First-principles data

Crystal & Case & Functional & Remark & Result \\
\hline
aqueous oxidation of the Si-Si bond of Si(OH)-Si at a corner of a ten-atom cage cut from silicon and capped with H, as on a (111) face (a cluster model of silicon) by peracetic acid & multistep oxidation in 1 M etchant with 3 extra explicit solvent waters & ωB97M-V/SMD//B3LYP-D4 & this method missed its lab check & electronic energy of the reactant complex relative to the separated reactants -44.1 kJ/mol; electronic energy of the first transition state relative to the separated reactants (Si-O forms and 2 H transfers) 16.4 kJ/mol; electronic energy of the intermediate relative to the separated reactants (adduct) 6.8 kJ/mol; electronic energy of the second transition state relative to the separated reactants (Si-O forms, Si-Si breaks and O-O breaks) 24.8 kJ/mol; electronic energy of the product complex relative to the separated reactants -553.9 kJ/mol \\
acid attack by aqueous H₃O⁺ on the silicon nitride model cluster Si(OH)₃-NH₂ with hydrolysis of its Si–N bond & no further explicit waters, etchant at 1 mol/L, associative path & ωB97M-V/SMD//B3LYP-D4 & this method missed its lab check; with so few waters the separated reactants lie too high, so the etchant seems too reactive & electronic energy of the reactant complex relative to the separated reactants -106.0 kJ/mol; electronic energy of the first transition state relative to the separated reactants (Si-O forms) -103.7 kJ/mol; electronic energy of the intermediate relative to the separated reactants (adduct) -118.0 kJ/mol; electronic energy of the second transition state relative to the separated reactants (Si-N breaks and H transfer) -32.9 kJ/mol; electronic energy of the product complex relative to the separated reactants -173.3 kJ/mol \\
the aqueous cleavage of the Si-F bond of SiH3-F by water (helped by HF) & 3 further explicit waters, etchant at 1 mol/L, associative path & ωB97M-V/SMD//B3LYP-D4 & this method missed its lab check & electronic energy of the reactant complex relative to the separated reactants -23.7 kJ/mol; electronic energy of the intermediate relative to the separated reactants (adduct) -25.2 kJ/mol; electronic energy of the second transition state relative to the separated reactants (Si-F breaks and 5 H transfers) 17.7 kJ/mol; electronic energy of the product complex relative to the separated reactants -1.4 kJ/mol \\
reaction of Si(OH)₃–OSi(OH)₃ (model compound for SiO₂) with HF and the H₃O⁺ ion that cleaves the Si–O linkage in water & associative reaction path, 1 M etchant as a preformed complex, 3 added explicit waters & ωB97M-V/SMD//B3LYP-D4 & this method missed its lab check & electronic energy of the reactant complex relative to the separated reactants -60.8 kJ/mol; electronic energy of the first transition state relative to the separated reactants (Si-F forms and 2 H transfers) -26.2 kJ/mol; electronic energy of the first intermediate relative to the separated reactants (adduct) -71.9 kJ/mol; electronic energy of the second transition state relative to the separated reactants (2 H transfers) -36.8 kJ/mol; electronic energy of the second intermediate relative to the separated reactants (adduct) -54.9 kJ/mol; electronic energy of the third transition state relative to the separated reactants (H transfer) -42.6 kJ/mol \\
aqueous-phase peracetic acid oxidation of the Si-Ge bond in a SiH₂(OH)-Ge(SiH₃)₃ cluster representing SiGe & multistep oxidation in 1 M etchant with 3 extra explicit solvent waters & ωB97M-V/SMD//B3LYP-D4 & this method missed its lab check & electronic energy of the reactant complex relative to the separated reactants -43.9 kJ/mol; electronic energy of the first transition state relative to the separated reactants (Si-O forms and H transfer) -1.5 kJ/mol; electronic energy of the intermediate relative to the separated reactants (adduct) -4.7 kJ/mol; electronic energy of the second transition state relative to the separated reactants (Ge-O forms, Si-Ge breaks and O-O breaks) 6.0 kJ/mol; electronic energy of the product complex relative to the separated reactants -489.4 kJ/mol \\
the aqueous cleavage of the Si-F bond of SiH3-F by acid hydrolysis with H3O⁺ & 3 further explicit waters, etchant at 1 mol/L, associative path & ωB97M-V/SMD//B3LYP-D4 & this method missed its lab check; probably too high, as the hydronium must stay beside the bond & electronic energy of the reactant complex relative to the separated reactants -17.8 kJ/mol; electronic energy of the intermediate relative to the separated reactants (adduct) -12.6 kJ/mol; electronic energy of the second transition state relative to the separated reactants (Si-F breaks and H transfer) 28.7 kJ/mol; electronic energy of the product complex relative to the separated reactants 14.7 kJ/mol \\
aqueous-phase Si–Br cleavage through HF attack on a Si(SiH₃)₃–Br cluster representing silicon after halogen etching & 1 further explicit water, etchant at 1 mol/L, associative path & ωB97M-V/SMD//B3LYP-D4 & this method missed its lab check & electronic energy of the reactant complex relative to the separated reactants -14.6 kJ/mol; electronic energy of the first transition state relative to the separated reactants (Si-F forms and H transfer) -8.7 kJ/mol; electronic energy of the intermediate relative to the separated reactants (adduct) -21.6 kJ/mol; electronic energy of the product complex relative to the separated reactants -32.2 kJ/mol \\
aqueous cleavage of the Sb-O bond of Sb(OH)2-OSb(OH)2 (a cluster model of the native oxide of a III-V compound of Sb) by acid hydrolysis with H3O⁺ & 3 extra explicit H2O, [etchant] = 1 M, associative pathway & ωB97M-V/SMD//B3LYP-D4 & this method missed its lab check; probably too high, as the hydronium must stay beside the bond & electronic energy of the reactant complex relative to the separated reactants -53.4 kJ/mol; electronic energy of the first transition state relative to the separated reactants (Sb-O forms) -50.7 kJ/mol; electronic energy of the first intermediate relative to the separated reactants (adduct) -57.1 kJ/mol; electronic energy of the second transition state relative to the separated reactants (H transfer) -38.6 kJ/mol; electronic energy of the second intermediate relative to the separated reactants (adduct) -57.0 kJ/mol; electronic energy of the third transition state relative to the separated reactants (H transfer) -45.8 kJ/mol \\
Si(SiH₃)₂(OH)-H + HF (Si-H cleavage in water, Si cluster model) & 3 extra explicit H2O, [etchant] = 1 M, associative pathway & ωB97M-V/SMD//B3LYP-D4 & this method missed its lab check & electronic energy of the reactant complex relative to the separated reactants -31.4 kJ/mol; electronic energy of the first transition state relative to the separated reactants (Si-F forms and 2 H transfers) 1.7 kJ/mol; electronic energy of the intermediate relative to the separated reactants (adduct) -1.6 kJ/mol; electronic energy of the second transition state relative to the separated reactants (Si-H breaks and H transfer) 20.4 kJ/mol; electronic energy of the product complex relative to the separated reactants -99.2 kJ/mol \\
Ge–Ge oxidation by H₂O₂(aq) in the GeF₃-GeH₃ cluster model of Ge & multistep oxidation in 1 M etchant with 3 extra explicit solvent waters & ωB97M-V/SMD//B3LYP-D4 & this method missed its lab check & electronic energy of the reactant complex relative to the separated reactants -29.1 kJ/mol; electronic energy of the first transition state relative to the separated reactants (Ge-O forms, Ge-Ge breaks and H transfer) -10.8 kJ/mol; electronic energy of the first intermediate relative to the separated reactants (with the bond broken and nothing in its place) -46.3 kJ/mol; electronic energy of the second intermediate relative to the separated reactants (with the bond broken and nothing in its place) -36.5 kJ/mol; electronic energy of the third intermediate relative to the separated reactants (with the bond broken and nothing in its place) -43.9 kJ/mol; electronic energy of the fourth transition state relative to the separated reactants (Ge-O forms, O-O breaks and H transfer) 47.2 kJ/mol \\
splitting of the Ge–N bond of Ge(OH)₃-NHGe(OH)₃ (a molecular model of the oxidised surface of germanium nitride) on reaction with HF in water & 3 extra explicit H2O, [etchant] = 1 M, associative pathway & ωB97M-V/SMD//B3LYP-D4 & this method missed its lab check & electronic energy of the reactant complex relative to the separated reactants -52.2 kJ/mol; electronic energy of the first transition state relative to the separated reactants (Ge-F forms and H transfer) -44.3 kJ/mol; electronic energy of the first intermediate relative to the separated reactants (adduct) -59.3 kJ/mol; electronic energy of the second transition state relative to the separated reactants (H transfer) -41.8 kJ/mol; electronic energy of the second intermediate relative to the separated reactants (adduct) -96.4 kJ/mol; electronic energy of the third transition state relative to the separated reactants (Ge-N breaks) -71.4 kJ/mol \\
aqueous cleavage of the Si-O bond of Si(CH2SiH3)(OH)2-OSiH3 (a cluster model of a low-k film or a silane's monolayer) by HF2⁻ & 3 extra explicit H2O, [etchant] = 1 M, associative pathway & ωB97M-V/SMD//B3LYP-D4 & this method missed its lab check & electronic energy of the reactant complex relative to the separated reactants -55.6 kJ/mol; electronic energy of the first transition state relative to the separated reactants (Si-F forms and H transfer) -2.1 kJ/mol; electronic energy of the first intermediate relative to the separated reactants (adduct) -42.3 kJ/mol; electronic energy of the second transition state relative to the separated reactants (3 H transfers) 18.5 kJ/mol; electronic energy of the second intermediate relative to the separated reactants (adduct) -37.2 kJ/mol; electronic energy of the third transition state relative to the separated reactants (Si-O breaks and H transfer) -14.5 kJ/mol \\
aqueous cleavage of the Si-O bond of Si(OPO(OH)2)(OSiH3)2-OSiH3 (a cluster model of SiO2) by acid hydrolysis with H3O⁺ & 3 extra explicit H2O, [etchant] = 1 M, associative pathway & ωB97M-V/SMD//B3LYP-D4 & this method missed its lab check; probably too high, as the hydronium must stay beside the bond & electronic energy of the reactant complex relative to the separated reactants -60.6 kJ/mol; electronic energy of the first transition state relative to the separated reactants (Si-O forms) -19.9 kJ/mol; electronic energy of the first intermediate relative to the separated reactants (adduct) -26.4 kJ/mol; electronic energy of the second transition state relative to the separated reactants (H transfer) -10.8 kJ/mol; electronic energy of the second intermediate relative to the separated reactants (adduct) -13.4 kJ/mol; electronic energy of the third transition state relative to the separated reactants (Si-O breaks and H transfer) -5.6 kJ/mol \\
water attack on GeH₂(SiH₃)–H (molecular model of SiGe) with Ge–H bond scission in the aqueous phase & direct reaction in pure water with 3 more waters included explicitly, no intermediate adduct & ωB97M-V/SMD//B3LYP-D4 & this method missed its lab check & electronic energy of the reactant complex relative to the separated reactants -17.0 kJ/mol; electronic energy of the transition state relative to the separated reactants (Ge-O forms, Ge-H breaks and 4 H transfers) 151.3 kJ/mol; electronic energy of the product complex relative to the separated reactants 2.7 kJ/mol \\
acid attack by aqueous H₃O⁺ on the silicon nitride model cluster Si(NH₂)₂F-NH₂ with hydrolysis of its Si–N bond & 3 extra explicit H2O, [etchant] = 1 M, associative pathway & ωB97M-V/SMD//B3LYP-D4 & this method missed its lab check & electronic energy of the reactant complex relative to the separated reactants -73.6 kJ/mol; electronic energy of the first transition state relative to the separated reactants (Si-O forms) -63.5 kJ/mol; electronic energy of the first intermediate relative to the separated reactants (adduct) -103.6 kJ/mol; electronic energy of the second intermediate relative to the separated reactants (adduct) -104.8 kJ/mol; electronic energy of the second transition state relative to the separated reactants (H transfer) -87.8 kJ/mol; electronic energy of the third intermediate relative to the separated reactants (adduct) -102.1 kJ/mol \\
HF-promoted cleavage of the Si–F bond by H2O in aqueous Si(OSiH₃)(OH)₂–F (a model cluster for fluorinated SiO₂) & 3 extra explicit H2O, [etchant] = 1 M, associative pathway & ωB97M-V/SMD//B3LYP-D4 & this method missed its lab check & electronic energy of the reactant complex relative to the separated reactants -44.4 kJ/mol; electronic energy of the first transition state relative to the separated reactants (Si-O forms and H transfer) -3.0 kJ/mol; electronic energy of the intermediate relative to the separated reactants (adduct) -20.3 kJ/mol; electronic energy of the second transition state relative to the separated reactants (Si-F breaks and H transfer) 2.1 kJ/mol; electronic energy of the product complex relative to the separated reactants -21.9 kJ/mol \\
aqueous cleavage of the Si-O bond of Si(SiH3)3-OH (a cluster model of silicon) by F⁻ & 3 extra explicit H2O, [etchant] = 1 M, associative pathway & ωB97M-V/SMD//B3LYP-D4 & this method missed its lab check & electronic energy of the reactant complex relative to the separated reactants -46.9 kJ/mol; electronic energy of the first transition state relative to the separated reactants (Si-F forms) -27.2 kJ/mol; electronic energy of the intermediate relative to the separated reactants (adduct) -34.8 kJ/mol; electronic energy of the second transition state relative to the separated reactants (Si-O breaks and 2 H transfers) 19.7 kJ/mol; electronic energy of the product complex relative to the separated reactants -33.5 kJ/mol \\
the aqueous cleavage of the Si-O bond of Si(OCH3)2(CH2OC(O)(CH2CH2CH3))-OCH3 by acid hydrolysis with H3O⁺ & 3 further explicit waters, etchant at 1 mol/L, associative path & ωB97M-V/SMD//B3LYP-D4 & this method missed its lab check; probably too high, as the hydronium must stay beside the bond & electronic energy of the reactant complex relative to the separated reactants -54.5 kJ/mol; electronic energy of the first transition state relative to the separated reactants (Si-O forms and H transfer) -10.1 kJ/mol; electronic energy of the first intermediate relative to the separated reactants (adduct) -24.9 kJ/mol; electronic energy of the second intermediate relative to the separated reactants (adduct) -24.5 kJ/mol; electronic energy of the second transition state relative to the separated reactants (Si-O breaks and H transfer) -12.1 kJ/mol; electronic energy of the product complex relative to the separated reactants -49.0 kJ/mol \\
the aqueous cleavage of the Ga-O bond of Ga(OH)2(H2O)-OGa(OH)2(H2O) (a cluster model of Ga2O3) by acetic acid & 3 further explicit waters, etchant at 1 mol/L, a path on which the metal first binds the new group & ωB97M-V/SMD//B3LYP-D4 & this method missed its lab check; includes the metal's uptake of water; the metal may hold too few waters; forms with a further bridge, which can be much lower, were left out & electronic energy of the reactant complex relative to the separated reactants -86.4 kJ/mol; electronic energy of the first transition state relative to the separated reactants (Ga-O forms and H transfer) -75.2 kJ/mol; electronic energy of the intermediate relative to the separated reactants (with the bond whole and a new group other than water on the metal) -111.7 kJ/mol; electronic energy of the second transition state relative to the separated reactants (Ga-O breaks) -53.8 kJ/mol; electronic energy of the product complex relative to the separated reactants -79.4 kJ/mol \\
reaction of Si(OSiH₃)(OH)F–OSiH₃ (model compound for SiO₂) with HF and the H₃O⁺ ion that cleaves the Si–O linkage in water & associative reaction path, 1 M etchant as a preformed complex, 3 added explicit waters & ωB97M-V/SMD//B3LYP-D4 & this method missed its lab check & electronic energy of the reactant complex relative to the separated reactants -41.4 kJ/mol; electronic energy of the first transition state relative to the separated reactants (Si-F forms and H transfer) -24.6 kJ/mol; electronic energy of the first intermediate relative to the separated reactants (adduct) -43.4 kJ/mol; electronic energy of the second transition state relative to the separated reactants (H transfer) -26.9 kJ/mol; electronic energy of the second intermediate relative to the separated reactants (adduct) -42.9 kJ/mol; electronic energy of the third transition state relative to the separated reactants (Si-O breaks) -37.6 kJ/mol \\
aqueous cleavage of the Si-O bond of Si(OH)2(O⁻)-OSiH3 (a cluster model of SiO2 in an alkali) by HF & 3 extra explicit H2O, [etchant] = 1 M, associative pathway & ωB97M-V/SMD//B3LYP-D4 & this method missed its lab check & electronic energy of the reactant complex relative to the separated reactants -108.1 kJ/mol; electronic energy of the first transition state relative to the separated reactants (Si-F forms) -89.4 kJ/mol; electronic energy of the intermediate relative to the separated reactants (adduct) -104.3 kJ/mol; electronic energy of the second transition state relative to the separated reactants (Si-O breaks) -65.7 kJ/mol; electronic energy of the product complex relative to the separated reactants -87.2 kJ/mol \\
aqueous cleavage of the Si-C bond of Si(OH)3-C≡CH (a cluster model of a low-k film, as made or after a plasma) by OH⁻ & 3 extra explicit H2O, [etchant] = 1 M, associative pathway & ωB97M-V/SMD//B3LYP-D4 & this method missed its lab check & electronic energy of the reactant complex relative to the separated reactants -92.2 kJ/mol; electronic energy of the first transition state relative to the separated reactants (Si-O forms and H transfer) -43.6 kJ/mol; electronic energy of the intermediate relative to the separated reactants (adduct) -89.0 kJ/mol; electronic energy of the second transition state relative to the separated reactants (Si-C breaks and H transfer) -63.0 kJ/mol; electronic energy of the product complex relative to the separated reactants -137.2 kJ/mol \\
aqueous cleavage of the Si-O bond of Si(CH3)3-OSi(CH3)2(OSi(CH3)3) by acid hydrolysis with H3O⁺ & extra explicit H2O: 3, etchant: 1 mol/L, pathway: direct, no adduct & ωB97M-V/SMD//B3LYP-D4 & this method missed its lab check; probably too high, as the hydronium must stay beside the bond & electronic energy of the reactant complex relative to the separated reactants -48.4 kJ/mol; electronic energy of the transition state relative to the separated reactants (Si-O forms and Si-O breaks) 27.8 kJ/mol; electronic energy of the product complex relative to the separated reactants -30.1 kJ/mol \\
aqueous cleavage of the B-N bond of B(OH)2-NHBH2 (a cluster model of boron nitride) by water (helped by H3PO4) & 3 extra explicit H2O, [etchant] = 1 M, associative pathway & ωB97M-V/SMD//B3LYP-D4 & this method missed its lab check & electronic energy of the reactant complex relative to the separated reactants -33.7 kJ/mol; electronic energy of the first transition state relative to the separated reactants (B-O forms) 2.1 kJ/mol; electronic energy of the first intermediate relative to the separated reactants (adduct) -6.9 kJ/mol; electronic energy of the second transition state relative to the separated reactants (2 H transfers) 44.9 kJ/mol; electronic energy of the second intermediate relative to the separated reactants (adduct) 0.7 kJ/mol; electronic energy of the third transition state relative to the separated reactants (B-N breaks) 1.2 kJ/mol \\
the aqueous cleavage of the Si-N bond of Si(NHSiH3)(NH2)2-NHSiH3 (a cluster model of silicon nitride) by HF & 3 further explicit waters, etchant at 1 mol/L, associative path & ωB97M-V/SMD//B3LYP-D4 & this method missed its lab check & electronic energy of the reactant complex relative to the separated reactants -55.2 kJ/mol; electronic energy of the first transition state relative to the separated reactants (Si-F forms) -55.3 kJ/mol; electronic energy of the first intermediate relative to the separated reactants (adduct) -118.8 kJ/mol; electronic energy of the second transition state relative to the separated reactants (2 H transfers) -43.8 kJ/mol; electronic energy of the second intermediate relative to the separated reactants (adduct) -49.5 kJ/mol; electronic energy of the third transition state relative to the separated reactants (H transfer) -47.1 kJ/mol \\
aqueous cleavage of the Si-O bond of Si(CH3)3-OSiH3 (a cluster model of a low-k organosilicate) by water (helped by H2PO4⁻) & extra explicit H2O: 3, etchant: 1 mol/L, pathway: direct, no adduct & ωB97M-V/SMD//B3LYP-D4 & this method missed its lab check & electronic energy of the reactant complex relative to the separated reactants -30.4 kJ/mol; electronic energy of the transition state relative to the separated reactants (Si-O forms, Si-O breaks and 4 H transfers) 83.3 kJ/mol; electronic energy of the product complex relative to the separated reactants -20.6 kJ/mol \\
aqueous Y-O scission with H₃PO₄ as the etching species (Y(OH)₂(H₂O)-OY(OH)₂(H₂O) cluster for Y₂O₃) & 3 additional explicit waters, etchant concentration 1 mol/L, via initial coordination of the entering group to the metal & ωB97M-V/SMD//B3LYP-D4 & this method missed its lab check; includes the metal's uptake of water; the metal may hold too few waters; forms with a further bridge, which can be much lower, were left out & electronic energy of the reactant complex relative to the separated reactants -214.8 kJ/mol; electronic energy of the first intermediate relative to the separated reactants (with the bond whole and a new group other than water on the metal) -241.8 kJ/mol; electronic energy of the second transition state relative to the separated reactants (H transfer) -235.6 kJ/mol; electronic energy of the second intermediate relative to the separated reactants (with the bond whole and a new group other than water on the metal) -251.1 kJ/mol; electronic energy of the third transition state relative to the separated reactants (Y-O forms) -236.2 kJ/mol; electronic energy of the third intermediate relative to the separated reactants (with the bond whole and a new group other than water on the metal) -241.6 kJ/mol \\
the aqueous cleavage of the Si-N bond of Si(NH2)3-NHSi(CH3)3 (a cluster model of SiCN) by HF & 3 further explicit waters, etchant at 1 mol/L, associative path & ωB97M-V/SMD//B3LYP-D4 & this method missed its lab check & electronic energy of the reactant complex relative to the separated reactants -67.2 kJ/mol; electronic energy of the first transition state relative to the separated reactants (Si-F forms) -56.6 kJ/mol; electronic energy of the first intermediate relative to the separated reactants (adduct) -117.7 kJ/mol; electronic energy of the second transition state relative to the separated reactants (H transfer) -78.2 kJ/mol; electronic energy of the second intermediate relative to the separated reactants (adduct) -80.6 kJ/mol; electronic energy of the third transition state relative to the separated reactants (H transfer) -59.6 kJ/mol \\
aqueous cleavage of the Si-N bond of Si(OH)2-NH in the ring Si(OH)2NH(SiH2NH)3 (a cluster model of silicon nitride) by HF with H3O⁺ & associative reaction path, 1 M etchant as a preformed complex, 3 added explicit waters & ωB97M-V/SMD//B3LYP-D4 & this method missed its lab check & electronic energy of the reactant complex relative to the separated reactants -65.2 kJ/mol; electronic energy of the first transition state relative to the separated reactants (Si-F forms and H transfer) -53.6 kJ/mol; electronic energy of the intermediate relative to the separated reactants (adduct) -109.1 kJ/mol; electronic energy of the second transition state relative to the separated reactants (Si-N breaks) -82.9 kJ/mol; electronic energy of the product complex relative to the separated reactants -140.7 kJ/mol \\
cleavage of the Ge–H bond in the germanium cluster model GeH(GeH₃)₂–H by NH₃ in aqueous solution & extra explicit H2O: 3, etchant: 1 mol/L, pathway: direct, no adduct & ωB97M-V/SMD//B3LYP-D4 & this method missed its lab check & electronic energy of the reactant complex relative to the separated reactants -26.4 kJ/mol; electronic energy of the intermediate relative to the separated reactants (with the bond broken and a new group on the center) 111.5 kJ/mol; electronic energy of the second transition state relative to the separated reactants (2 H transfers) 126.0 kJ/mol; electronic energy of the product complex relative to the separated reactants 16.0 kJ/mol \\
Ge–Si bond cleavage by aqueous HF₂⁻ in Ge(OSiH₃)₃-SiH₃ (a cluster model of SiGe beneath its native oxide) & 3 extra explicit H2O, [etchant] = 1 M, associative pathway & ωB97M-V/SMD//B3LYP-D4 & this method missed its lab check & electronic energy of the reactant complex relative to the separated reactants -32.7 kJ/mol; electronic energy of the first transition state relative to the separated reactants (Ge-F forms and 2 H transfers) -22.7 kJ/mol; electronic energy of the first intermediate relative to the separated reactants (adduct) -53.9 kJ/mol; electronic energy of the second transition state relative to the separated reactants (Ge-F forms and H transfer) -5.9 kJ/mol; electronic energy of the second intermediate relative to the separated reactants (adduct) -16.7 kJ/mol; electronic energy of the third transition state relative to the separated reactants (Ge-Si breaks and H transfer) 92.5 kJ/mol \\
aqueous cleavage of the B-O bond of [B(OH)2F-OSiH3]⁻ (a cluster model of borosilicate glass) by H3PO4 & microsolvated by 3 additional H2O, c(etchant) = 1 mol/L, dissociative path & ωB97M-V/SMD//B3LYP-D4 & this method missed its lab check & electronic energy of the reactant complex relative to the separated reactants -68.6 kJ/mol; electronic energy of the first transition state relative to the separated reactants (B-O breaks and H transfer) -33.4 kJ/mol; electronic energy of the intermediate relative to the separated reactants (with the bond broken and nothing in its place) -59.3 kJ/mol; electronic energy of the second transition state relative to the separated reactants (B-O forms) -40.3 kJ/mol; electronic energy of the product complex relative to the separated reactants -63.6 kJ/mol \\